Computed values

[PBEsol] Re4YSi2(001) surface [P4_2/mnm], film thickness 6.2 Å: surface energy = 3.08 J/m²
[HSE06] alpha-UO3 [P-3m1], (10-10) surface, 16.3 Å film: surface energy = 0.62 J/m²
[LDA] Al2Ag2Ba(100) surface [I4/mmm], film thickness 4.4 Å (remark: doubtful: it includes the strain energy of another functional's geometry): surface energy = 1.05 J/m²
[r2SCAN+SOC] Ga3AlPSb3 [P3m1], (11-20) surface, 10.5 Å film (remark: doubtful: it includes the strain energy of another functional's geometry): surface energy = 0.47 J/m²
[HSEsol] GaPdRuHf(100) surface [I-4m2], film thickness 8.4 Å (remark: doubtful: it includes the strain energy of another functional's geometry): surface energy = 2.29 J/m²
[PBEsol] La4SrTe5(100) surface [I4/mmm], film thickness 6.8 Å: surface energy = 0.78 J/m²
[HSE06] Mg5CaSe6(010) surface [C2/m], film thickness 5.9 Å: surface energy = 0.96 J/m²
[HSE06] ZnCu2AuY4(10-10) surface [R-3m], film thickness 7.1 Å (remark: doubtful: it includes the strain energy of another functional's geometry): surface energy = 1.23 J/m²
[r2SCAN+D3(BJ)] SnAu5Y6(010) surface [Cmmm], film thickness 22.8 Å: surface energy = 1.27 J/m²
[PBEsol] Mo2WSi6(001) surface [Fmmm], film thickness 20.3 Å: surface energy = 2.44 J/m²
[HSE12s] Pd2PtHf(100) surface [I4/mmm], film thickness 5.9 Å (remark: doubtful: it includes the strain energy of another functional's geometry): surface energy = 2.01 J/m²
[HISS+SOC] perovskite strontium hafnium sulfide(100) surface, film thickness 14.1 Å (remark: doubtful: it includes the strain energy of another functional's geometry): surface energy = 0.66 J/m²
[MS-PBEl] InAl2NAs2 [Cm], (010) surface, 5.6 Å film (remark: doubtful: it includes the strain energy of another functional's geometry): surface energy = 0.60 J/m²
[r2SCAN] Ti4SnPN2 [P-6m2], (11-20) surface, 6.2 Å film: surface energy = 1.80 J/m²
[WC] AlCuCa(100) surface [Pnma], film thickness 3.5 Å (remark: doubtful: it includes the strain energy of another functional's geometry): surface energy = 1.16 J/m²
[SevenNet-0 (machine-learned potential)] Ga2Co3Mn(010) surface [Cmmm], film thickness 5.9 Å: surface energy = 1.31 J/m²
[PBEsol] In3AlP4 [R-3m], (11-20) surface, 5.7 Å film: surface energy = 0.90 J/m²
[LDA] AlB2-type thorium disilicide(10-11) surface, film thickness 10.7 Å (remark: doubtful: it includes the strain energy of another functional's geometry): surface energy = 1.19 J/m²
[PBEsol] InPt2SrSb(010) surface [P2_1/m], film thickness 6.8 Å: surface energy = 0.94 J/m²
[PBEsol] GaNiFe2(100) surface [I4/mmm], film thickness 5.2 Å: surface energy = 2.36 J/m²
[optB88-vdW] ZnHfMg(100) surface [P4/nmm], film thickness 8.0 Å (remark: doubtful: it includes the strain energy of another functional's geometry): surface energy = 1.38 J/m²
[PBEsol] Cu5Rh(110) surface [P4/mmm], film thickness 5.5 Å: surface energy = 1.99 J/m²
[r2SCAN+SOC] PtTe(101) surface [P4_2/mmc], film thickness 3.4 Å (remark: doubtful: it includes the strain energy of another functional's geometry): surface energy = 0.73 J/m²
[BLYP+D3(BJ)] CN(010) surface [Pnnm], film thickness 13.2 Å (remark: doubtful: it includes the strain energy of another functional's geometry): surface energy = 2.32 J/m²
[r2SCAN+SOC] PdHf2H2(101) surface [I4/mmm], film thickness 6.1 Å (remark: doubtful: it includes the strain energy of another functional's geometry): surface energy = 1.96 J/m²
[vdW-DF2] SrSbO2Cl [Cmcm], (100) surface, 11.3 Å film (remark: doubtful: it includes the strain energy of another functional's geometry): surface energy = 0.92 J/m²
[r2SCAN] GaZnNi2Sc4(10-10) surface [R-3m], film thickness 3.9 Å: surface energy = 1.49 J/m²
[SG4] AuPd5(100) surface [Cmmm], film thickness 7.8 Å (remark: doubtful: it includes the strain energy of another functional's geometry): surface energy = 1.85 J/m²
[HSE06] Ni2PdB(001) surface [Cmcm], film thickness 10.0 Å (remark: doubtful: it includes the strain energy of another functional's geometry): surface energy = 1.92 J/m²
[r2SCAN+D3(BJ)+SOC] WBaN3(010) surface [C2/m], film thickness 7.7 Å (remark: doubtful: it includes the strain energy of another functional's geometry): surface energy = 0.90 J/m²
[r2SCAN] Pd3Te4(10-11) surface [R-3m], film thickness 3.5 Å: surface energy = 0.37 J/m²
[r2SCAN] NiPd2Pt2Fe4(100) surface [C2/m], film thickness 5.4 Å: surface energy = 2.00 J/m²